Simulation summary

| compound | space group | case | method | remark | S (900 K, doping 1e+18 cm⁻³) [uV/K] | S (900 K, doping 1e+19 cm⁻³) [uV/K] | S (900 K, doping 1e+20 cm⁻³) [uV/K] | S (900 K, doping 1e+21 cm⁻³) [uV/K] |
|---|---|---|---|---|---|---|---|---|
| Pb2VO2F5 | P-1 | holes | HSE06+SOC | - | 754 | 556 | 357 | 160 |
| chalcopyrite CdSiSb2 | - | hole transport | HSE06+SOC | - | 526 | 357 | 191 | 82 |
| InB5O8(OH)2 | C2 | electrons | HSE06+SOC | - | -689 | -491 | -295 | -114 |
| SrTeO3·H2O | P21/c | holes | HSE06+SOC | The holes are so heavy that they may hop rather than move in bands, which the calculation assumes | 794 | 596 | 397 | 201 |
| Ba2SnSe2S2 | P2_1/m | conduction electrons | r2SCAN+SOC | - | -625 | -428 | -246 | -105 |
| Pd5InAs | P4/mmm | hole transport | r2SCAN+SOC | The undoped crystal's own electrons and holes change the coefficient by 10 μV/K or more up to 10²⁰ per cm³ at 300 K, up to 10²¹ at 600 K and up to 10²¹ at 900 K, and the second set's often at heavier doping and lower temperature too. Those values, of which some even have their sign reversed, hang on the overlap, and on giving electrons and holes the same relaxation time. r2SCAN can close a real gap | 0 | 0 | 1 | 12 |
| TbAgPb | P6_3mc | conduction electrons | DFT-HSE06 | - | -28 | -28 | -30 | -34 |
| SrNiO3 | P63mc | electrons | HSE06+SOC | - | -835 | -637 | -439 | -243 |